[DFT (r2SCAN)] VFeRu₃ [No. 2]: theoretical electronic band gap = 0.00 eV
[r2SCAN+rVV10] Cs2SrEuSb2 [P-4m2]: largest magnetic moment from the spin density integrated over an atomic sphere = 6.95 μ_B